Calculated properties

According to r²SCAN, K1 Se2 Ta1 [P6$_{3}$/mmc, #194] has a volumetric mass density of 6.94 g/cm3, an energy relative to competing phases of -9 meV/atom and an energy of cohesion of 4.55 eV per atom.

According to GGA-PBE, Na2PdH4 [I4/mmm] has a volumetric mass density of 2.76 g/cm3, an energy relative to competing phases of -41 meV/atom and an energy of cohesion of 2.39 eV per atom.

According to r²SCAN, Cd5 O1 S4 [I$\bar{4}$m2, #119] has a volumetric mass density of 5.07 g/cm3, an energy relative to competing phases of 48 meV/atom and an energy of cohesion of 2.85 eV per atom.

According to r²SCAN+U, Ag4 Cr3 K2 O12 [P1, #1] has a volumetric mass density of 4.44 g/cm3 and an energy relative to competing phases of 20 meV/atom.

At the GGA-PBE level, Ba2 O11 Sc4 Y2 [Amm2, #38] shows a volumetric mass density of 5.01 g/cm3, an energy relative to competing phases of 86 meV/atom and an energy of cohesion of 6.60 eV per atom.

At the GGA-PBE level, Fe1 Mg3 Sb2 Y3 [P$\bar{6}$2m, #189] shows a volumetric mass density of 4.94 g/cm3, an energy relative to competing phases of 20 meV/atom, an energy of cohesion of 3.59 eV per atom and a total density of states (TDOS) at E$_{F}$ of 0.13 per eV per atom.

At the r²SCAN+rVV10 level, Cs2RbAu3As2 [R-3m] shows a volumetric mass density of 7.12 g/cm3, an energy relative to competing phases of 32 meV/atom and an energy of cohesion of 3.05 eV per atom.

According to r²SCAN, B1 K1 Na2 O3 [Pmmn, #59] has a volumetric mass density of 2.58 g/cm3, an energy relative to competing phases of -20 meV/atom and an energy of cohesion of 4.68 eV per atom.

According to r²SCAN+rVV10, Br1 I2 Pd1 [C2/m, #12] has a volumetric mass density of 6.17 g/cm3, an energy relative to competing phases of 1 meV/atom and an energy of cohesion of 2.46 eV per atom.

At the GGA-PBE level, RhTeBr [F-43m] shows a volumetric mass density of 6.08 g/cm3, an energy relative to competing phases of -31 meV/atom and an energy of cohesion of 3.62 eV per atom.

At the r²SCAN level, ordered NaTa$_{0.5}$Nb$_{0.5}$O$_{3}$ [P2$_{1}$, #4] shows a volumetric mass density of 5.87 g/cm3, an energy relative to competing phases of 3 meV/atom and an energy of cohesion of 6.18 eV per atom.

At the GGA-PBEsol level, Ba1 Ge1 Li2 S4 [I$\bar{4}$2m, #121] shows a volumetric mass density of 3.35 g/cm3. In the lab, it shows a density of 3.303 g/cm³ (tetragonal, X-ray density).

According to r²SCAN+rVV10, Br6 Cu2 Hf1 [R$\bar{3}$, #148] has a volumetric mass density of 5.50 g/cm3, an energy relative to competing phases of 34 meV/atom and an energy of cohesion of 3.64 eV per atom.

According to r²SCAN, Sr2N3 [Cc] (no spin) has a volumetric mass density of 4.17 g/cm3, an energy of cohesion of 4.15 eV per atom and a total density of states (TDOS) at E$_{F}$ of 0.477 per eV per atom.

At the r²SCAN+U level, Sm2MnMoO6 [P21/c] shows a volumetric mass density of 7.21 g/cm3 and an energy relative to competing phases of 14 meV/atom.

At the r²SCAN level, B4 Fe1 V4 Zn1 [P4/m, #83] shows a volumetric mass density of 6.38 g/cm3, an energy relative to competing phases of 163 meV/atom, an energy of cohesion of 5.53 eV per atom and a total density of states (TDOS) at E$_{F}$ of 0.51 per eV per atom.

According to r²SCAN, Be1 Ge1 N2 [I$\bar{4}$2d, #122] has a volumetric mass density of 4.95 g/cm3, an energy relative to competing phases of 6 meV/atom and an energy of cohesion of 5.07 eV per atom.

At the r²SCAN level, Ba2 O6 Sr1 Te1 [R$\bar{3}$, #148] shows a volumetric mass density of 6.12 g/cm3, an energy relative to competing phases of -45 meV/atom and an energy of cohesion of 5.08 eV per atom.

At the r²SCAN+U level, Cs1 Fe1 O6 Si2 [P1, #1] shows a volumetric mass density of 3.44 g/cm3 and an energy relative to competing phases of 52 meV/atom.

At the r²SCAN+rVV10 level, olivine-type NaGdGeO$_{4}$ shows a volumetric mass density of 5.34 g/cm3, an energy relative to competing phases of -23 meV/atom and an energy of cohesion of 5.66 eV per atom.

According to r²SCAN, O6 V2 Zn1 [P$\bar{1}$, #2] has a volumetric mass density of 1.99 g/cm3, an energy relative to competing phases of 25 meV/atom and an energy of cohesion of 5.40 eV per atom. In experiments on O6 V2 Zn1 (C2), the density is 4350 kg/m³.

According to r²SCAN+rVV10, As3 Ca1 Cu2 Pd3 [Cmcm, #63] has a volumetric mass density of 7.70 g/cm3, an energy relative to competing phases of 87 meV/atom, an energy of cohesion of 4.13 eV per atom and a total density of states (TDOS) at E$_{F}$ of 0.46 per eV per atom.

According to r²SCAN, Al1 Lu1 Pd2 [P6$_{3}$/mmc, #194] has a volumetric mass density of 9.57 g/cm3, an energy relative to competing phases of 0 meV/atom, an energy of cohesion of 4.99 eV per atom and a total density of states (TDOS) at E$_{F}$ of 0.56 per eV per atom.

At the r²SCAN+rVV10 level, TlAsTe2 [R-3m] shows a volumetric mass density of 7.33 g/cm3, an energy relative to competing phases of 16 meV/atom and an energy of cohesion of 2.73 eV per atom.